Ta2WCo9 intermetallic [No. 160]
functional: RPBE
remark: doubtful: it includes the strain energy of another functional's geometry
formation energy: -0.1 eV/atom

WMoS4 [C2/m]
functional: DFT (LDA)
remark: doubtful: it includes the strain energy of another functional's geometry
formation energy: -1.1 eV/atom

Ge2Se3S [No. 1]
functional: DFT-PBE
formation energy: -0.3 eV/atom

ZrSiC2 [R3m]
functional: DFT (LDA)
remark: doubtful: it includes the strain energy of another functional's geometry
formation energy: 0.1 eV/atom